Task: estimate the HSE06 on r2SCAN geometries result for an O atom (bonded to 1 In, 1 Ga and 1 Zn at 1.82 to 2.14 Å) in amorphous InGaZnO_x (In/Ga/Zn molar ratio 1/4/1) (defect-free, quenched sample 8) (remark: such values missed their lab check; a learned potential made the glass).
Answer: ¹⁷O quadrupolar coupling constant C_Q 5.58 MHz